{"formula": "2H-MoTe2", "sg": "P63/mmc", "case": "interstitial Cl", "xc": "DD-RSH-CAM", "remark": "a lower state may be missing; this method missed its lab check", "(1-/1+) defect level above the top of the valence band [eV]": 0.30, "(1-/1+) defect level below the bottom of the conduction band [eV]": 0.84}
{"formula": "zinc blende GaP", "sg": "F-43m, cubic", "case": "substitutional silicon on the phosphorus site (Si(P))", "lab value": "GaP (zincblende, F-43m): defect level above the valence band = 0.203 eV (for Si, acceptor), defect level above the valence band = 0.21 eV (for Si, shallow acceptor, P site)", "xc": "DD-RSH-CAM", "remark": "this method missed its lab check", "(1-/0) defect level above the top of the valence band [eV]": 0.43, "(1-/0) defect level below the bottom of the conduction band [eV]": 1.88}
{"formula": "monoclinic HfO2", "sg": "P21/c", "case": "C on O's site next to Mg on Hf's site, in its lowest form at each charge", "xc": "DD-r2SCAN", "remark": "not checked against measurements", "(1+/2+) defect level above the top of the valence band [eV]": 3.77, "d(E_T − E_V)/dp, +2/+1 level [meV/GPa]": -9, "linear pressure coefficient of E_CBM − ε(+2/+1) [meV/GPa]": 17}
{"formula": "As_Se in free-standing monolayer 1T-PtSe₂", "xc": "r2SCAN+rVV10 with spin–orbit coupling", "remark": "such values missed their lab check", "(0/1+) defect level above the top of the valence band [eV]": -0.28, "(0/1+) defect level below the bottom of the conduction band [eV]": 1.68, "defect level ε(+1/0) with respect to the vacuum level [eV]": -6.03, "(1-/0) defect level above the top of the valence band [eV]": 0.66, "(1-/0) defect level below the bottom of the conduction band [eV]": 0.74, "defect level ε(0/-1) with respect to the vacuum level [eV]": -5.09}
{"formula": "bixbyite Y₂O₃", "case": "substitutional molybdenum on the yttrium site (Mo(Y)), at the 8a Wyckoff position with 6 O nearest neighbours, average distance 2.28 Å", "xc": "r2SCAN with HSE06 band edges", "remark": "less sure for a partly filled d or f shell; the carriers may be the host's own; a charge may not be stable; the host's gap may be too narrow", "(1-/0) defect level above the top of the valence band [eV]": 5.43, "(1-/0) defect level below the bottom of the conduction band [eV]": 0.22}
{"formula": "B3 AlSb", "case": "substitutional manganese on the aluminum site (Mn(Al))", "xc": "HSE06", "remark": "spin-orbit coupling matters here, and is left out; may be too deep; less sure for a partly filled d or f shell; this method missed its lab check", "(1-/0) defect level above the top of the valence band [eV]": 0.24, "(1-/0) defect level below the bottom of the conduction band [eV]": 1.51}
{"formula": "hexagonal La2O3", "sg": "P-3m1", "case": "interstitial Zn", "xc": "r2SCAN with HSE06 band edges", "remark": "a lower state may be missing; r2SCAN misplaces the host's 4f levels; a charge may not be stable; the host's gap may be too narrow", "(4-/3-) defect level above the top of the valence band [eV]": 5.27, "(4-/3-) defect level below the bottom of the conduction band [eV]": 0.02}
{"formula": "wurtzite GaN", "sg": "P6₃mc, hexagonal", "case": "substitutional vanadium on the gallium site", "xc": "DD-RSH-CAM", "remark": "less sure for a partly filled d or f shell; this method missed its lab check", "(1+/2+) defect level above the top of the valence band [eV]": 0.99, "(1+/2+) defect level below the bottom of the conduction band [eV]": 2.64, "(0/1+) defect level above the top of the valence band [eV]": 1.69, "(0/1+) defect level below the bottom of the conduction band [eV]": 1.94}
{"formula": "3C-SiC", "sg": "F-43m, cubic", "case": "substitutional gadolinium on the carbon site (Gd(C))", "xc": "HSE06", "remark": "a less sure level; may be too deep; a lower state may be missing; a charge may not be stable; not checked against measurements; 4f levels left out", "(0/1+) defect level above the top of the valence band [eV]": 1.82, "(0/1+) defect level below the bottom of the conduction band [eV]": 0.41}
{"formula": "ceria (CeO2)", "sg": "Fm-3m", "case": "interstitial As", "xc": "HSE06", "remark": "a lower state may be missing; r2SCAN misplaces the host's 4f levels; an unsure finite-size correction; the host's gap may be too narrow; this method missed its lab check", "(3+/5+) defect level above the top of the valence band [eV]": 1.74, "(3+/5+) defect level below the bottom of the conduction band [eV]": 1.89}
{"formula": "wurtzite InN", "case": "substitutional oxygen on the nitrogen site (O(N))", "xc": "r2SCAN with HSE06 band edges + a hydrogenic model with r2SCAN's band mass", "remark": "an unsure finite-size correction; this method missed its lab check", "(0/1+) defect level above the top of the valence band [eV]": 0.67, "(0/1+) defect level below the bottom of the conduction band [eV]": 0.01}
{"formula": "zinc blende GaSb", "sg": "F-43m, cubic", "case": "substitutional chromium on the gallium site (Cr(Ga))", "xc": "r2SCAN+rVV10 with HSE06 band edges", "remark": "an unsure finite-size correction; spin-orbit coupling matters here, and is left out; less sure for a partly filled d or f shell; this method missed its lab check", "(1-/0) defect level above the top of the valence band [eV]": 0.46, "(1-/0) defect level below the bottom of the conduction band [eV]": 0.42}
{"formula": "beta-Si₃N₄", "sg": "P6₃/m, hexagonal", "case": "substitutional rhenium on the silicon site (Re(Si)), μ_tot(q = -4) = 1 μB, μ_tot(q = -5) = 2 μB, q = -4 in a metastable atomic configuration", "xc": "HISS", "remark": "one charge is never the lowest (negative U); a lower electronic state was found; an unsure charge correction; this method missed its lab check", "(5-/4-) defect level above the top of the valence band [eV]": 4.94, "(5-/4-) defect level below the bottom of the conduction band [eV]": 1.68}
{"formula": "ZnInGaO₄", "sg": "R3m, rhombohedral", "case": "substitutional iridium on the indium site (Ir(In))", "xc": "DD-RSH-CAM", "remark": "spin-orbit coupling matters here, and is left out; less sure for a partly filled d or f shell; the host's gap may be too wide", "(1+/2+) defect level above the top of the valence band [eV]": 1.77, "(1+/2+) defect level below the bottom of the conduction band [eV]": 2.70, "(0/1+) defect level above the top of the valence band [eV]": 2.88, "(0/1+) defect level below the bottom of the conduction band [eV]": 1.58}
{"formula": "YAl3N4", "sg": "Cm", "case": "Na on Al's site, an ordered alloy, on the 2a site with 4 N neighbours at a mean 1.95 Å", "xc": "HSE06", "remark": "the host's gap may be too narrow", "(2-/0) defect level above the top of the valence band [eV]": 1.33, "(2-/0) defect level below the bottom of the conduction band [eV]": 2.41}
{"formula": "α-quartz SiO₂", "case": "vacant silicon site (Va(Si)), μ_tot(q = 0) = 0 μB, μ_tot(q = -1) = 1 μB, q = 0 in a metastable atomic configuration", "xc": "r²SCAN", "remark": "may be a broken-symmetry spin state; one charge is never the lowest (negative U); this method missed its lab check", "(1-/0) defect level above the top of the valence band [eV]": 2.32, "(1-/0) defect level below the bottom of the conduction band [eV]": 4.29}
{"formula": "h-BN", "sg": "P6₃/mmc, hexagonal", "case": "substitutional lanthanum on the boron site (La(B))", "xc": "G0W0@r2SCAN + r2SCAN+rVV10 relaxation energies", "remark": "the carriers may be the host's own; less sure for a partly filled d or f shell; the host's gap may be too narrow; not converged with the cell's size; not checked against measurements", "(0/1+) defect level above the top of the valence band [eV]": 1.13, "(1-/0) defect level above the top of the valence band [eV]": 5.57}
{"formula": "Ru interstitial in a-Ta₃N₅", "case": "average of the lowest-energy sites of the cells", "xc": "r2SCAN+rVV10 on r2SCAN geometries", "remark": "not checked against measurements; a learned potential made the glass; charge or spin leaves the guest in some cells", "(1+/2+) defect level above the top of the valence band [eV]": 1.30, "(0/1+) defect level above the top of the valence band [eV]": 1.43}
{"formula": "zinc blende InAs", "case": "zinc at an interstitial site (Znᵢ)", "xc": "HSE06 + a hydrogenic model with r2SCAN's band mass", "remark": "a lower state may be missing; spin-orbit coupling matters here, and is left out; this method missed its lab check", "(1+/2+) defect level above the top of the valence band [eV]": 0.42, "(1+/2+) defect level below the bottom of the conduction band [eV]": 0.01, "(0/1+) defect level above the top of the valence band [eV]": 0.43, "(0/1+) defect level below the bottom of the conduction band [eV]": 0.00}
{"formula": "additional Ga atom in carbon-doped oxide (SiCOH) with one methyl per Si atom", "case": "average of the lowest-energy sites of the cells", "xc": "r²SCAN", "remark": "not checked against measurements; the glass is a bond-switching model", "(0/1+) defect level above the top of the valence band [eV]": 3.92}
{"formula": "rutile TiO2", "sg": "P42/mnm", "case": "interstitial Ru", "xc": "DD-RSH-CAM", "remark": "a lower state may be missing; less sure for a partly filled d or f shell; this method missed its lab check", "(1+/2+) defect level above the top of the valence band [eV]": 3.49, "(1+/2+) defect level below the bottom of the conduction band [eV]": 0.59}
{"formula": "V_S in free-standing monolayer GaS", "xc": "dielectric-dependent range-separated hybrid r2SCAN", "remark": "such values missed their lab check", "(0/1+) defect level above the top of the valence band [eV]": 1.01, "(0/1+) defect level below the bottom of the conduction band [eV]": 3.28, "defect level ε(+1/0) with respect to the vacuum level [eV]": -6.33, "(1-/0) defect level above the top of the valence band [eV]": 3.09, "(1-/0) defect level below the bottom of the conduction band [eV]": 1.20, "defect level ε(0/-1) with respect to the vacuum level [eV]": -4.25}
{"formula": "Cu₂O", "sg": "Pn-3m, cubic", "case": "substitutional platinum on the copper site (Pt(Cu))", "xc": "r2SCAN with HSE06 band edges", "remark": "spin-orbit coupling matters here, and is left out; less sure for a partly filled d or f shell", "(1-/0) defect level above the top of the valence band [eV]": 1.40, "(1-/0) defect level below the bottom of the conduction band [eV]": 0.63}
{"formula": "tetragonal rutile SnO₂", "case": "substitutional phosphorus on the oxygen site (P(O))", "xc": "DD-RSH-CAM", "remark": "a charge may not be stable; the host's gap may be too wide; this method missed its lab check", "(1+/3+) defect level above the top of the valence band [eV]": 3.55, "(1+/3+) defect level below the bottom of the conduction band [eV]": 0.59}